Within r²SCAN, cubic Rb2CaMgF6 (space group No. 225) (at 1.5 GPa) is found to have a lowest q = 0 optical phonon frequency ν_opt (minus sign if imaginary) of 86.01 1/cm. orthorhombic Sr3BrCl5 (space group No. 38) was studied in GGA-PBEsol, where its lowest q = 0 optical phonon frequency ν_opt (minus sign if imaginary) equals 43.82 1/cm, its one-third of the trace of the high-frequency dielectric tensor equals 3.358 and its directionally averaged long-wavelength refractive index equals 1.833. SiO2 (space group Pna21) was studied in r²SCAN, where its lowest q = 0 optical phonon frequency ν_opt (minus sign if imaginary) equals 101.5 1/cm. rhombohedral NaOsF6 (space group No. 166) was studied in GGA-PBEsol, where its lowest q = 0 optical phonon frequency ν_opt (minus sign if imaginary) equals -70.16 1/cm. Within DFT-LDA, tetragonal ScAsO4 (space group No. 88) is found to have a lowest q = 0 optical phonon frequency ν_opt (minus sign if imaginary) of 176.8 1/cm. trigonal Al2PSb (space group No. 156) was studied in PET-OMAD-S (machine-learned potential), where its lowest q = 0 optical phonon frequency ν_opt (minus sign if imaginary) equals 66.67 1/cm. Within BEEF-vdW, cubic PdAuIn2 (space group No. 225) is found to have a lowest q = 0 optical phonon frequency ν_opt (minus sign if imaginary) of 67.66 1/cm. Within r²SCAN+rVV10, rhombohedral Si2Br (space group No. 166) is found to have a lowest q = 0 optical phonon frequency ν_opt (minus sign if imaginary) of 46.65 1/cm, a directionally averaged lattice thermal conductivity κL at 300 K of 13.92 W m-1 K-1, a lattice contribution to the thermal conductivity normal to the c axis at 300 K of 20.31 W m-1 K-1 and a direction-averaged lattice contribution to the thermal conductivity at 300 K with every element isotopically pure of 14.47 W m-1 K-1. Within HSE, tetragonal Pt4Cu (space group No. 87) is found to have a lowest q = 0 optical phonon frequency ν_opt (minus sign if imaginary) of 104.9 1/cm. monoclinic SrO2 (space group No. 15) (-0.75% biaxial strain parallel to (001)) was studied in GGA-PBEsol, where its lowest q = 0 optical phonon frequency ν_opt (minus sign if imaginary) equals 106.8 1/cm, its directionally averaged lattice thermal conductivity κL at 300 K equals 4.504 W m-1 K-1 and its direction-averaged lattice contribution to the thermal conductivity at 300 K with every element isotopically pure equals 4.512 W m-1 K-1. Within r²SCAN+D3(BJ), tetragonal K2RuO2Cl4 (space group No. 139) is found to have a lowest q = 0 optical phonon frequency ν_opt (minus sign if imaginary) of -131.4 1/cm, a one-third of the trace of the high-frequency dielectric tensor of 3.172 and a directionally averaged long-wavelength refractive index of 1.781. Within SevenNet-0 (machine-learned potential), PdNiInSn (space group F-43m) is found to have a lowest q = 0 optical phonon frequency ν_opt (minus sign if imaginary) of -39.66 1/cm. Within optB88-vdW, trigonal Ca2SnS3 (space group No. 164) is found to have a lowest q = 0 optical phonon frequency ν_opt (minus sign if imaginary) of 68.39 1/cm. GaAlB2Sb4 (space group Pmm2) (+3% biaxial strain in the (001) plane) was studied in optPBE-vdW, where its lowest q = 0 optical phonon frequency ν_opt (minus sign if imaginary) equals 63.61 1/cm. pyrochlore Sc2Si2O7 (space group Fd-3m) (at 2 GPa) was studied in rigid-ion Morse (force field), where its lowest q = 0 optical phonon frequency ν_opt (minus sign if imaginary) equals -74.62 1/cm. Within PET-MAD-S 1.6 (machine-learned potential), rhombohedral Sc2GeS (space group No. 166) is found to have a lowest q = 0 optical phonon frequency ν_opt (minus sign if imaginary) of 190.7 1/cm. Within HSE, CsCl-type CoSi (space group No. 221) (-0.5% [001] uniaxial strain) is found to have a lowest q = 0 optical phonon frequency ν_opt (minus sign if imaginary) of 277.0 1/cm. Within r²SCAN, monoclinic SnSi4Ge2C (space group No. 6) (+2% biaxial strain parallel to (001)) is found to have a lowest q = 0 optical phonon frequency ν_opt (minus sign if imaginary) of 66.28 1/cm. vaterite CaCO3 (Ama2 model) was studied in GGA-PBEsol, where its lowest q = 0 optical phonon frequency ν_opt (minus sign if imaginary) equals 94.72 1/cm. Within r²SCAN+D3(BJ), orthorhombic InGaS3 (space group No. 36) (-1.5% biaxial strain parallel to (010)) is found to have a lowest q = 0 optical phonon frequency ν_opt (minus sign if imaginary) of 41.87 1/cm. Within HSE, rhombohedral Ba3MoO6 (space group No. 148) is found to have a lowest q = 0 optical phonon frequency ν_opt (minus sign if imaginary) of 60.88 1/cm. Within PET-OMat-S (machine-learned potential), CdHg4STe4 (space group Imm2) is found to have a lowest q = 0 optical phonon frequency ν_opt (minus sign if imaginary) of 17.22 1/cm, a directionally averaged lattice thermal conductivity κL at 300 K of 0.666 W m-1 K-1 and a direction-averaged lattice contribution to the thermal conductivity at 300 K with every element isotopically pure of 0.667 W m-1 K-1. orthorhombic Sn2Ge5C (space group No. 35) (-0.8% biaxial strain parallel to (100)) was studied in GGA-PBEsol, where its lowest q = 0 optical phonon frequency ν_opt (minus sign if imaginary) equals 57.55 1/cm. trigonal LiRuF6 (space group No. 149) was studied in GAM, where its lowest q = 0 optical phonon frequency ν_opt (minus sign if imaginary) equals 105.9 1/cm.